Calculated properties

Li3WO3H3 (R3) | TASK (remark: doubtful) | electron effective mass 5.27 m_e
triclinic Mg4SiGe3P2As6 (P1), +0.75% axial strain in the [001] direction | r2SCAN meta-GGA (remark: doubtful) | electron effective mass 0.67 m_e